Simulation summary

Formula & Space group & Case & Theory & Remark & Phonon heat conductivity at a temperature of 200 K [W m-1 K-1] & Phonon heat conductivity at a temperature of 400 K [W m-1 K-1] & Phonon heat conductivity at a temperature of 600 K [W m-1 K-1] \\
\hline
wurtzite BeO & P6$_{3}$mc & $\mathrm{C_{Be}}$, orientationally averaged, 1×10²⁰ cm⁻³ defects in the -2 charge state, C displaced on relaxation into an interstitial–vacancy-like pair, without phonon–carrier scattering & r²SCAN + T-matrix and Boltzmann transport & this method missed its lab check on dopants that give free carriers; the defect's scattering is probably a little low & 166 & 102 & 77.3 \\